DFT results

Q: What does r2SCAN meta-GGA give for an In atom (bonded to 5 O; 2.67 Å from the defect) at an O vacancy holding one H (charge -1; as H on metal; the missing O was bonded to 2 In and 2 Ga; nearest metals Ga at 1.9 Å, Ga at 2.4 Å, In at 2.5 Å, In at 2.6 Å and In at 2.7 Å) in amorphous ternary oxide containing indium and gallium in a mole ratio of 1 to 2 (remark: not checked against measurements; a learned potential made the glass; metals trap two of the electrons, and in HSE06 such forms are almost never as stable as charge +1; without the cell's charged background, about 0.2 eV higher per unit of positive charge; with the core hole its sign may differ)?
A: The initial-state contribution to the In 1s binding energy shift from the average over In atoms in the defect-free film is 0.09 eV and the initial-state indium 1s core-electron binding energy minus that of the same atom without the defect is 0.12 eV.

Task: estimate the HSE06 ΔSCF on r²SCAN+rVV10 geometries result for a C atom (in C5H7O2; bonded to 3 H and C; one of 2 alike) of reacted acetylacetone (enol) (split into C5H7O2 (on Mg) and H (on O)) on pristine MgO(100) (adsorbed at an areal density of 0.71/nm²) (remark: not checked against measurements; other products may be lower).
Answer: EB(C 1s) − EB(C 1s of C bonded to 3 H and C in gaseous Hacac, 1.49 Å from its heavy neighbor) -1.68 eV

Task: estimate the r²SCAN+rVV10 result for La,Ta-codoped polar orthorhombic HfO2 (Pca2₁) with 6.25% La and 6.25% Ta on the cation sites (zero stress, single Hf28La2Ta2O64 SQS, homogeneous polarization switching via the tetragonal phase) (remark: this method missed its lab check; real films switch at far lower fields).
Answer: ideal coercive field from the steepest point of the switching energy profile, forward 14.2 MV/cm and intrinsic coercive field from the maximum slope of the switching path, backward 15.1 MV/cm

Q: What does r²SCAN ΔSCF on r²SCAN+rVV10 geometries give for a C atom (bonded to H, 2 C and Ir; one of 6 alike) of intact adsorbed (1,3-cyclohexadiene)(methylcyclopentadienyl)iridium on clean (111) surface of iridium (adsorbed at an areal density of 0.98/nm²) (remark: not checked against measurements; partly dissociated, with a bond stretched by over 18%)?
A: The core-level C 1s binding-energy shift (relative to C bonded to H, 2 C and Ir in gaseous Ir(MeCp)(chd), 1.44, 1.52 and 2.13 Å from its heavy neighbours, after adding the adsorbate-free surface's work function) is 0.58 eV, the initial-state part of the C 1s shift (relative to C bonded to H, 2 C and Ir in gaseous Ir(MeCp)(chd), 1.44, 1.52 and 2.13 Å from its heavy neighbours, after adding the adsorbate-free surface's work function) is 2.60 eV and the final-state (screening) part of the C 1s shift (relative to C bonded to H, 2 C and Ir in gaseous Ir(MeCp)(chd), 1.44, 1.52 and 2.13 Å from its heavy neighbours, after adding the adsorbate-free surface's work function) is -2.02 eV.